With DFT (r2SCAN), we obtain for cubic PbTi$_3$B (space group Pm$\bar{3}$m) a formation energy per atom of -0.42 eV atom⁻¹. With vdW-DF2, we obtain for rhombohedral SnSrS$_2$ (space group R$\bar{3}$m) a formation energy per atom of -1.51 eV atom⁻¹. With SevenNet-l3i5 (machine-learned potential), we obtain for Mg3Co2Ga (space group P4/mmm) a formation energy per atom of 0.06 eV atom⁻¹. Calculations on hexagonal Sn$_3$NbTa$_2$Se$_6$ (space group P$\bar{6}$2m) with DFT (LDA) yield a formation energy per atom of -0.69 eV atom⁻¹. With DFT (r2SCAN), we obtain for hexagonal Ta$_3$Zr$_3$SiAs$_2$ (space group P$\bar{6}$2m) a formation energy per atom of -0.77 eV atom⁻¹. With DFT (r2SCAN), we obtain for LiAgGa2S4 (space group I-4) a formation energy per atom of -0.94 eV atom⁻¹. With SevenNet-l3i5 (machine-learned potential), we obtain for orthorhombic CuPb$_2$S$_3$ (space group Immm) a formation energy per atom of -0.32 eV atom⁻¹. With DFT (PBEsol), we obtain for tetragonal Li$_2$RbF$_3$ (space group I4/mmm) a formation energy per atom of -2.86 eV atom⁻¹. With DFT (r2SCAN), we obtain for orthorhombic AlIn$_3$P$_3$As (space group Amm2) a formation energy per atom of -0.45 eV atom⁻¹. With DFT (PBEsol), we obtain for TaTiGe2 (space group P2/m) a formation energy per atom of -0.35 eV atom⁻¹. With DFT (PBEsol), we obtain for Sc4As3S (space group Cmmm) a formation energy per atom of -1.59 eV atom⁻¹. With PET-OMAD-S (machine-learned potential), we obtain for rhombohedral InZr$_2$As (space group R3m) a formation energy per atom of -0.71 eV atom⁻¹. Calculations on Sr3CaRu4P4 (space group I4mm) with DFT (PBEsol) yield a formation energy per atom of -0.88 eV atom⁻¹. With hybrid DFT (HSE06), we obtain for Ba2AlBiO6 (space group Fm-3m) a formation energy per atom of -2.24 eV atom⁻¹. Calculations on tetragonal Pd$_6$ZrSc (space group P4/mmm) with vdW-DF3-opt1 (remark: doubtful: it includes the strain energy of another functional's geometry) yield a formation energy per atom of -0.90 eV atom⁻¹. With DFT (PBEsol), we obtain for tetragonal Nb$_5$TiSb$_2$ (space group P$\bar{4}$m2) a formation energy per atom of -0.35 eV atom⁻¹. Calculations on tetragonal PbCo$_4$Mn$_3$ (space group I4/mmm) with r²SCAN+rVV10 yield a formation energy per atom of 0.01 eV atom⁻¹. Calculations on orthorhombic InCuSTe (space group I2$_1$2$_1$2$_1$) with PBEsol+D3 (remark: doubtful: it includes the strain energy of another functional's geometry) yield a formation energy per atom of -0.30 eV atom⁻¹. With DFT (r2SCAN), we obtain for Cd4SSe2Te (space group P3m1) a formation energy per atom of -0.70 eV atom⁻¹. With MS0, we obtain for ScZr4Cu (space group P4/mmm) a formation energy per atom of -0.06 eV atom⁻¹. With DFT (PBEsol), we obtain for rhombohedral SnPbS$_2$ (space group R$\bar{3}$m) a formation energy per atom of -0.51 eV atom⁻¹. Calculations on monoclinic Ta$_2$YScO$_8$ (space group P2) with MACE-MPA-0+D3(BJ) (machine-learned potential) yield a formation energy per atom of -3.43 eV atom⁻¹. With DFT (r2SCAN), we obtain for monoclinic GaInAlBSb$_2$As$_2$ (space group Pm) a formation energy per atom of -0.08 eV atom⁻¹. With MACE-MPA-0+D3(BJ) (machine-learned potential), we obtain for rhombohedral LaK$_2$RbBr$_6$ (space group R3) a formation energy per atom of -2.13 eV atom⁻¹.